Formula; Space group; Method; Result
BaPdBi₂; P4/nmm; r2SCAN+rVV10; "total solar absorptance of a smooth, flat surface 43 %; −Re(ε)/Im(ε) at a wavelength of 633 nm 0.36; R at 633 nm 50 %"
SrAl₄; I4/mmm; r2SCAN; "total solar absorptance of a smooth, flat surface 40 %; −Re(ε)/Im(ε) at a wavelength of 300 nm 1.43; R at 300 nm 72 %; luminous transmittance in daylight (10 nm film) 13 %; polarised reflectance contrast ΔR at 300 nm 4 points; E_p,mid/E_p,max of the three principal plasma energies 1"
Hg₂Cd; I4/mmm; r2SCAN; "total solar absorptance of a smooth, flat surface 21 %; −Re(ε)/Im(ε) at a wavelength of 633 nm 1.57; R at 633 nm 78 %; luminous transmittance in daylight (10 nm film) 29 %; polarised reflectance contrast ΔR at 633 nm 22 points; E_p,mid/E_p,max of the three principal plasma energies 0.85"
Pt₂Ge; I4/mmm; r2SCAN; "total solar absorptance of a smooth, flat surface 35 %; −Re(ε)/Im(ε) at a wavelength of 800 nm 0.42; R at 800 nm 66 %; luminous transmittance in daylight (10 nm film) 30 %; polarised reflectance contrast ΔR at 800 nm 33 points; E_p,mid/E_p,max of the three principal plasma energies 0.66"
Y2PtAs2; P63mc; r2SCAN; "total solar absorptance of a smooth, flat surface 57 %; −Re(ε)/Im(ε) at a wavelength of 633 nm 0.00; R at 633 nm 47 %; luminous transmittance in daylight (10 nm film) 37 %"
Zr₂B; R3̄m; r2SCAN; "total solar absorptance of a smooth, flat surface 41 %; −Re(ε)/Im(ε) at a wavelength of 633 nm 0.10; R at 633 nm 61 %; polarised reflectance contrast ΔR at 633 nm 10 points; E_p,mid/E_p,max of the three principal plasma energies 1"
LuPtSi; Pnma; r2SCAN; "total solar absorptance of a smooth, flat surface 48 %; −Re(ε)/Im(ε) at a wavelength of 633 nm 0.00; R at 633 nm 43 %; luminous transmittance in daylight (10 nm film) 33 %"
SrPb3; Pm-3m; r2SCAN; "total solar absorptance of a smooth, flat surface 18 %; −Re(ε)/Im(ε) at a wavelength of 555 nm 1.81; R at 555 nm 82 %; luminous transmittance in daylight (10 nm film) 23 %; polarised reflectance contrast ΔR at 555 nm 0 points; E_p,mid/E_p,max of the three principal plasma energies 0.97"
LiMg₂Ga₂; P4/m; r2SCAN; "total solar absorptance of a smooth, flat surface 21 %; −Re(ε)/Im(ε) at a wavelength of 250 nm 2.39; R at 250 nm 77 %; luminous transmittance in daylight (10 nm film) 23 %; polarised reflectance contrast ΔR at 250 nm 2 points"
B19 TiPd; Pmma; r2SCAN; "total solar absorptance of a smooth, flat surface 40 %; −Re(ε)/Im(ε) at a wavelength of 633 nm 0.02; R at 633 nm 49 %; luminous transmittance in daylight (10 nm film) 29 %; polarised reflectance contrast ΔR at 633 nm 9 points; E_p,mid/E_p,max of the three principal plasma energies 0.97"
CaZn3Ga2; P6/mmm; r2SCAN; "total solar absorptance of a smooth, flat surface 28 %; −Re(ε)/Im(ε) at a wavelength of 633 nm 0.58; R at 633 nm 73 %; luminous transmittance in daylight (10 nm film) 15 %"
BaIn₄Pb₄; I4/mmm; r2SCAN; "total solar absorptance of a smooth, flat surface 25 %; −Re(ε)/Im(ε) at a wavelength of 633 nm 0.69; R at 633 nm 73 %; luminous transmittance in daylight (10 nm film) 17 %; polarised reflectance contrast ΔR at 633 nm 3 points"
Li₂Mg₄Hf₉N₁₄; R3̄m; r2SCAN+rVV10; "total solar absorptance of a smooth, flat surface 65 %; −Re(ε)/Im(ε) at a wavelength of 633 nm 0.00; R at 633 nm 40 %; luminous transmittance in daylight (10 nm film) 48 %; polarised reflectance contrast ΔR at 633 nm 6 points; E_p,mid/E_p,max of the three principal plasma energies 1"
Na₂BaMgP; P4/nmm; r2SCAN+rVV10; "total solar absorptance of a smooth, flat surface 44 %; −Re(ε)/Im(ε) at a wavelength of 633 nm 1.36; R at 633 nm 53 %; luminous transmittance in daylight (10 nm film) 78 %; polarised reflectance contrast ΔR at 633 nm 38 points"
Mg3Pt3Ge2Sb; I-4m2; r2SCAN; "total solar absorptance of a smooth, flat surface 29 %; −Re(ε)/Im(ε) at a wavelength of 633 nm 2.30; R at 633 nm 80 %; luminous transmittance in daylight (10 nm film) 64 %"
LuOs₂Si₂; I4/mmm; r2SCAN; "total solar absorptance of a smooth, flat surface 47 %; −Re(ε)/Im(ε) at a wavelength of 633 nm 0.08; R at 633 nm 41 %; luminous transmittance in daylight (10 nm film) 47 %; polarised reflectance contrast ΔR at 633 nm 21 points; E_p,mid/E_p,max of the three principal plasma energies 0.86"
MoPt₂; Immm; r2SCAN; "total solar absorptance of a smooth, flat surface 34 %; −Re(ε)/Im(ε) at a wavelength of 633 nm 0.00; R at 633 nm 60 %; luminous transmittance in daylight (10 nm film) 10 %; polarised reflectance contrast ΔR at 633 nm 5 points; E_p,mid/E_p,max of the three principal plasma energies 0.65"
LiMgPtSb; F4̄3m; r2SCAN; "total solar absorptance of a smooth, flat surface 55 %; −Re(ε)/Im(ε) at a wavelength of 633 nm 0.00; R at 633 nm 44 %; luminous transmittance in daylight (10 nm film) 27 %; polarised reflectance contrast ΔR at 633 nm 0 points; E_p,mid/E_p,max of the three principal plasma energies 1"
Ca₂Mg₂Hg; I4/mmm; r2SCAN; "total solar absorptance of a smooth, flat surface 20 %; −Re(ε)/Im(ε) at a wavelength of 532 nm 2.43; R at 532 nm 80 %; luminous transmittance in daylight (10 nm film) 51 %; polarised reflectance contrast ΔR at 532 nm 22 points"
BaCuIn₆; P4/mmm; r2SCAN; "total solar absorptance of a smooth, flat surface 33 %; −Re(ε)/Im(ε) at a wavelength of 633 nm 0.21; R at 633 nm 63 %; luminous transmittance in daylight (10 nm film) 18 %"
Pt₃Ga₄Ge₂; I4/mmm; r2SCAN; "total solar absorptance of a smooth, flat surface 29 %; −Re(ε)/Im(ε) at a wavelength of 800 nm 0.92; R at 800 nm 74 %; luminous transmittance in daylight (10 nm film) 34 %; polarised reflectance contrast ΔR at 800 nm 5 points"
LiGe; I4₁/amd; r2SCAN; "total solar absorptance of a smooth, flat surface 37 %; −Re(ε)/Im(ε) at a wavelength of 633 nm 0.00; R at 633 nm 57 %; luminous transmittance in daylight (10 nm film) 23 %; polarised reflectance contrast ΔR at 633 nm 32 points; E_p,mid/E_p,max of the three principal plasma energies 0.62"
Lu₂MgCd₃; Pmm2; r2SCAN+rVV10; "total solar absorptance of a smooth, flat surface 37 %; −Re(ε)/Im(ε) at a wavelength of 633 nm 0.74; R at 633 nm 59 %; luminous transmittance in daylight (10 nm film) 40 %; polarised reflectance contrast ΔR at 633 nm 26 points"
KCdSn3; I4mm; r2SCAN; "total solar absorptance of a smooth, flat surface 43 %; −Re(ε)/Im(ε) at a wavelength of 555 nm 0.00; R at 555 nm 43 %; luminous transmittance in daylight (10 nm film) 31 %; polarised reflectance contrast ΔR at 555 nm 13 points; E_p,mid/E_p,max of the three principal plasma energies 1"